Calculated properties

Crystal & Space group & System & Functional & Remark & Result \\
\hline
cubic tantalum (Ta) & Pm$\bar{3}$n & - & revTPSS & doubtful: the average over energy may be far from the value at the Fermi level itself, and can even change the other way & density of states within about 0.4 eV of the Fermi level 1.053 states/eV per atom \\
trigonal MnPt$_2$O$_6$ & P$\bar{3}$1m & - & LDA+U & - & magnetic moment 0.33 μB/atom \\
cubic LiTaCoGa & F$\bar{4}$3m & - & PBEsol & - & lowest optical phonon at the zone centre (negative if imaginary) 193.3 cm⁻¹ \\
rhombohedral Fe$_3$Te$_4$ & R$\bar{3}$ & substitutional phosphorus on the tellurium site (3-fold site), on 1 of 16 sublattice sites & HSE06 & doubtful: the cells may be in different spin or electronic states, so their differences needn't come from the stated change & net spin moment of the cell 31 μB; largest spin moment on one atom 3.133 μB \\
o-silicon diphosphide & Pnma & substitutional selenium on the phosphorus site (site 1 of 4), on 1 of 32 sublattice sites & r²SCAN+D3(BJ) & - & lattice constant a 10.05 Å; lattice constant b 3.471 Å; lattice constant c 14.00 Å; mean distance from the doped site to its 3 nearest neighbours 2.373 Å; change in volume per atom 0.289 % \\
TiVCoAl & F-43m & (110) surface, 10.5 Å film & r²SCAN+rVV10 & - & magnetic moment 0.75 μB/atom \\
CsRbI2Cl12 & R-3m & - & PBEsol & - & bulk modulus 8 GPa \\
monoclinic Cd$_2$Zn$_4$STe$_4$Se & Cm & - & Stillinger-Weber (force field) & - & volume 27.6 Å³/atom \\
trigonal MgBe$_2$N$_2$(10$\bar{1}$1) surface & P$\bar{3}$m1 & film thickness 9.1 Å & HISS & - & calculated band gap 4.16 eV \\
trigonal Li2PdI6 & P-31m & 2D sheet, 2-layer & HSE06+D3 & - & calculated smallest direct gap 1.591 eV \\
tetragonal Y$_3$Au$_2$Zn(1 1 0) surface & P4/mmm & film thickness 10.1 Å & r2SCAN & - & work function 3.45 eV \\
Ge7C & Imm2 & neutral Ge vacancy (site 7 of 7), 32-atom cell, Ge-rich & optPBE-vdW & doubtful: it includes the strain energy of another functional's geometry & formation energy 0.45 eV \\
CaNiRuGe2 & I-4m2 & - & r2SCAN & - & lattice constant a 4.032 Å; lattice constant c 10.53 Å \\
monoclinic InAl$_3$P$_3$As(0 1 0) surface & Cm & film thickness 7.9 Å & r²SCAN+D3(BJ)-ATM & - & electron affinity 4.09 eV \\
trigonal manganese(II) fluorosulfate (MnS$_2$O$_6$F$_2$) & P$\bar{3}$ & sheet, thickness of 2 layers & r²SCAN+D3(BJ) & - & cleavage energy 0.18 J/m2 \\
MgCu4P2 & P42/mnm & - & HSE06 & - & calculated band gap 0.00 eV \\
ScHfP2 & R-3m & (10-10) surface, 6.4 Å film & optB88-vdW & doubtful: it includes the strain energy of another functional's geometry & surface energy 2.23 J/m2 \\
triclinic Cu$_4$Zn$_2$Ge$_2$S$_4$Te$_3$Se & P1 & - & HSE06 & - & density 5.226 g/cm³; mean distance to the nearest neighbour 2.361 Å; lattice constant a 6.863 Å; lattice constant b 6.923 Å; lattice constant c 7.969 Å; mean distance from Te to its 4 nearest neighbours 2.598 Å \\
tetragonal V$_3$As$_2$ & P4/m & substitutional bismuth on the arsenic site (8-fold site), on 1 of 16 sublattice sites & r²SCAN+rVV10 & doubtful & density of states within about 0.4 eV of the Fermi level 0.596 states/eV per atom; spin polarisation near the Fermi level 9.48 %; net spin moment of the cell 22.58 μB; largest spin moment on one atom 1.929 μB \\
Ga2SeS & - & N substituting for S in a sheet, 1 in 8 & sX-LDA & doubtful & calculated widest gap near the Fermi level 1.160 eV \\
tetragonal MnIr$_8$ & I4/mmm & substitutional iron on the iridium site (next to 10 Ir and 2 Mn), on 1 of 24 sublattice sites & HSE06 & doubtful & net spin moment of the cell 7.039 μB \\
hexagonal BaGa$_5$(11$\bar{2}$0) surface & P6/mmm & film thickness 9.1 Å & BEEF-vdW & - & work function 3.39 eV \\
AgAlSnTe4 & I-4 & Si substituting for Al, 1 in 5 & PBEsol & - & calculated widest gap near the Fermi level 0.270 eV; calculated gap between filled and empty levels 0.000 eV \\
hexagonal Mg$_3$Hf$_3$Zr(0001) surface & P6$_3$/m & film thickness 7.4 Å & r2SCAN & - & density of states within about 0.2 eV of the Fermi level 0.929 states/eV per atom \\